Simulation summary

Pt7Ti (I4/mmm) | r2SCAN | ΔHf -0.51 eV per atom